Simulation summary

zinc-blende SiGe (F-43m, #216); GFN1-xTB (tight binding); total energy with respect to the Pm structure 14.79 meV atom⁻¹
hexagonal SiSn (P6_3mc, #186); DFT (PBE); total energy with respect to the Pm structure -10.16 meV atom⁻¹
In3GaN4 (P63mc); MACE-MPA-0+D3(BJ) (machine-learned potential); total energy with respect to the Pm structure -16.61 meV atom⁻¹
zinc-blende GeC (F-43m); AM05 (remark: doubtful: it includes the strain energy of another functional's geometry); total energy with respect to the Pm structure -347.9 meV atom⁻¹
MgCuO2 (P-6m2); PBE+U (remark: doubtful: it includes the strain energy of another functional's geometry); total energy with respect to the Pm structure -48.65 meV atom⁻¹
hexagonal PtAu (P-6m2, #187); PET-OMAD-S (machine-learned potential); total energy with respect to the Pm structure -11.50 meV atom⁻¹
trigonal CdZnS2 (P3m1, #156); DFT (PBEsol); total energy with respect to the Pm structure 4.31 meV atom⁻¹
rhombohedral RhCo (R-3m, #166); r2SCAN meta-GGA (remark: doubtful: it includes the strain energy of another functional's geometry); total energy with respect to the Pm structure -4.03 meV atom⁻¹